First-principles data

Formula & Space group & Case & Functional & Result & observed \\
\hline
Ga2Se5 & C2/m & - & r2SCAN+rVV10 & net magnetic moment 0.00 μB per atom & - \\
Ti5VC3 & C2/m & (001) facet & r2SCAN & work function 4.20 eV & - \\
Sr2Cu15Zn2 & R-3m & - & r2SCAN, from the optical spectrum & plasma energy of the free electrons 4.82 eV & - \\
Cr5B3 & I4/mcm & (310) facet, non-spin-polarized & r2SCAN & work function 4.53 eV & Cr5B3 (I4/mcm): work function = 2.72 eV (thermionic emission) \\
MgBeSn2P4 & I-4 & - & Boltzmann equation in r2SCAN & share of the lattice thermal conductivity that is tunnelling between modes at 300 K by the Boltzmann equation in r2SCAN 0.26 %; ratio of the best direction's lattice thermal conductivity to the worst's at 300 K by the Boltzmann equation in r2SCAN 1.04; lattice thermal conductivity in its worst direction at 300 K by the Boltzmann equation in r2SCAN 20.09 W/(m K); mean width of the phonons, as a share of their frequency, at 300 K by the Boltzmann equation in r2SCAN 0.47 %; mean lattice thermal conductivity in r2SCAN at 300 K 20.6 W/(m K) & - \\
LaRhTeO6 & P-31c & - & r2SCAN & formation energy -1.94 eV per atom & - \\
MnFe4Ga & P-1 & - & Meep, on r2SCAN & wire-grid extinction ratio at 193 nm 19.5 dB; wire-grid transmittance at 193 nm 27 % & - \\
GdMnSi & P4/nmm & - & r2SCAN & bulk modulus 79 GPa & - \\
PdTe4 & Pmna & (010) facet & r2SCAN+rVV10 & surface energy 0.23 J/m² & - \\
CuMnVO4 & Cmcm & - & r2SCAN+U & net magnetic moment 0.00 μB per atom & - \\
Y2Ge & Cmcm & - & PBEsol & bulk modulus 60 GPa & - \\
Lu3CO2 & C2/c & (110) facet & r2SCAN & surface energy 1.40 J/m² & - \\
hexagonal hafnium diboride & - & - & r2SCAN+rVV10 & formation energy -1.09 eV per atom & formation enthalpy = -80 kcal/mol (298 K) \\
Ba2MgAs2 & Ibam & - & r2SCAN+rVV10 & net magnetic moment 0.00 μB per atom & - \\
CdAlSbTe & R3m & - & HSE06 & static dielectric constant 11.0 & - \\
O3-NaScO2 & - & (10-17) facet & r2SCAN & surface energy 1.02 J/m² & - \\